Simulation summary

| Compound | System | Theory | Remark | log10 of the barrier-crossing rate in s⁻¹ per vacant site from the gas phase at 100 °C and 1 Torr | log10 of the barrier-crossing rate in s⁻¹ per vacant site from the gas phase at 200 °C and 1 Torr | log10 of the barrier-crossing rate in s⁻¹ per vacant site from the gas phase at 300 °C and 1 Torr | log10 of the barrier-crossing rate in s⁻¹ per vacant site from the gas phase at 400 °C and 1 Torr | Common logarithm of the rate coefficient in s⁻¹ for reaction from the adsorbed state at T = 100 °C | Common logarithm of the rate coefficient in s⁻¹ for reaction from the adsorbed state at T = 200 °C |
|---|---|---|---|---|---|---|---|---|---|
| hydroxylated α-cristobalite SiO2(101) (single silanols, 4.9 OH/nm²) | reaction O-Si(NCO)3* + H2O → O-Si(NCO)2(OH)* + HNCO (co-reactant's ligand exchange; following O-H* + Si(NCO)4 → O-Si(NCO)3* + HNCO; the grafted Si is bonded to one O of the surface), cell area 1.63 nm² | transition-state theory on HSE06-D3(BJ)//r2SCAN+rVV10 | r2SCAN+rVV10 missed its lab check on barriers | -4.0 | -3.1 | -2.5 | -2.1 | -2.1 | 0.7 |